Calculated properties

Q: What does r²SCAN+rVV10 give for Na3Tl3MgCl8 (R-3m)?
A: The convex hull distance ΔE_hull is 40 meV atom⁻¹, the crystal binding energy relative to isolated atoms is 3.28 eV per atom, the density is 4.04 g/cm3 and the ΔE_f with SOC is -1.724 eV per atom.